Calculated properties

compound & space group & system & functional & remark & result \\
\hline
TaNb2Ni2Al7 & Cm & 8 GPa & r2SCAN meta-GGA & - & volume 14.3 Å³/atom \\
Cu2InSn & Amm2 & - & DFT (PBEsol) & - & bulk modulus 89 GPa \\
strontium thioaluminate & I422 & - & r2SCAN meta-GGA & - & energy of formation -1.69 eV/atom \\
Zr4Ru & R-3m & - & DFT-LDA & doubtful: it includes the strain energy of another functional's geometry & energy of formation -0.23 eV/atom \\
Li3LaAs2 & P-3m1 & - & HSE06 hybrid DFT & - & volume 19.1 Å³/atom \\
ordered Ba0.5Ca0.5ZrO3 & Amm2 & - & WC & - & mean electron mass 0.70 m_e \\
C34H20F4O2 & P-1 & at 6 GPa & HSE06+D3(BJ) & doubtful & mean electron mass 2.18 m_e \\
Cr2Fe & Cmcm & - & LDA (VWN) & doubtful: it includes the strain energy of another functional's geometry & energy relative to the Fmmm structure 39.10 meV/atom \\